Computed values

Within r2SCAN, Na3LiH4Se4 (P1, no. 1) is found to have a static permittivity of 4.8.

ordered MgS0.6Se0.4 (Cm, no. 8) (-1.2% (001) biaxial strain) was studied in PBEsol, where its static permittivity equals 6.9.

BaTiN2 (I-42d) (at 10 GPa) was studied in PBEsol, where its static permittivity equals 18.7.

Within r2SCAN, MgCdZnTe2Se (C2) is found to have a static permittivity of 9.4.

Within PBEsol, Ti2PtNiGe2 (R3m, no. 160) (+2% uniaxial strain parallel to [0001]) (remark: doubtful) is found to have a static permittivity of 27.0.

Within PBEsol, SrSbBiO6 (P312, no. 149) is found to have a static permittivity of 10.7.

Experimentally, MgSiO3 (enstatite, Pbca) has a static permittivity of 8.23 (natural mineral). MgSiO3 (C2/m) was studied in PBEsol, where its static permittivity equals 7.7.

CuGaC4N4 (P-43m, no. 215) was studied in r2SCAN, where its static permittivity equals 3.3.

YAl2GaN4 (Pmm2, no. 25) was studied in PBEsol, where its static permittivity equals 11.1.

Within r2SCAN, ordered LaSe0.5S1.5 (Imm2, no. 44) is found to have a static permittivity of 15.0.

Within r2SCAN, SnSeS (I212121, no. 24) is found to have a static permittivity of 9.2.

Within LDA+U, LiAg3ZrSe4 (P-43m) is found to have a static permittivity of 9.2.

Within r2SCAN, SrSeO4 (I41/a, no. 88) is found to have a static permittivity of 9.0.

Within r2SCAN, BaSr3Mg2As4 (Cm, no. 8) (same cell size and shape as BaSr3Mg2P4) is found to have a static permittivity of 13.3.

Measurements on SrSiO3 (C2/c) at ambient pressure find a static permittivity of 7 (approximate value). cubic perovskite SrSiO3 (under 15 GPa pressure) was studied in AM05, where its static permittivity equals 14.5.

Within PBEsol, K2Li2SnTe4 (Fmm2, no. 42) (remark: doubtful) is found to have a static permittivity of 10.9.

In the lab, unstrained PbTiO3 (perovskite, P4mm) shows a static permittivity of 200 (approximate value). Within r2SCAN, PbTiO3 (P21/m, no. 11) (-1.5% (100) biaxial strain) is found to have a static permittivity of 25.0.

Within r²SCAN+D3(BJ), K4H3F (I4/mmm, no. 139) (under 3 GPa pressure) is found to have a static permittivity of 5.3.

RbZn2BO3Br2 (R32, no. 155) was studied in r2SCAN, where its static permittivity equals 4.7.

Within PBEsol, Ga5AlP4As2 (P3m1, no. 156) (remark: doubtful) is found to have a static permittivity of 14.9.

Within r2SCAN, Ge2HfO4 (P42/mbc) is found to have a static permittivity of 17.5.

3R-ScCuO2 (-0.8% uniaxial strain parallel to [1-100]) was studied in r2SCAN, where its static permittivity equals 12.4.

Ga4Al2As5P (Cm) was studied in PBEsol (remark: doubtful), where its static permittivity equals 13.3.

Within PBEsol, La4Y2O9 (P3m1, no. 156) is found to have a static permittivity of 23.6.